When hafnon (hafnium(IV) silicate) (-1.5% axial strain in the [110] direction) is calculated with PBEsol (remark: doubtful), the average electron effective mass is 1.46 mₑ.

When MoNb9 (space group P4/mmm) is calculated with SevenNet-l3i5 (machine-learned potential), the V/N is 18.1 Å3/atom.

We ran PET-OMat-S (machine-learned potential) on hexagonal Zr₆LuSc (space group P6̄m2) and found that its stiffness matrix element C44 is 37.58 GPa, its Poisson's ratio (Voigt–Reuss–Hill average) is 0.259, its polycrystalline longitudinal sound velocity is 4.561 km s⁻¹, its speed of sound (shear waves, polycrystal) is 2.602 km s⁻¹ and its elastic-constant Debye temperature TD is 298.6 K.

We ran vdW-DF3-opt1 on monoclinic Zn₄Ru₂Y₃ (space group C2/m) (biaxial ε∥ = +3%, (001) plane) and found that its electronic density of states near the Fermi level (within about 0.2 eV) is 0.646 states/eV per atom.